Within r2SCAN+U+rVV10, sinkankasite (MnAl(HPO₄)₂(OH)·6H₂O) is found to have an effective density of valence states at 300 K of 9.8e+20 per cm³, a distance to the next valence band of its spin of 0.00 eV and a distance to the valence top of the other spin of 1.45 eV.

Within DFT (r2SCAN), Au₂ZnAl (C2/m) is found to have a states at the Fermi level of 0.22 per eV per atom.

Cu₂ScTe₃ (C2/m) was studied in r2SCAN+rVV10, where its elastic constant (C46) equals 3.6 GPa.

Within r2SCAN+rVV10, Ba₄TeSeI₂ (P2/m) is found to have a volume of 40 Å³ per atom.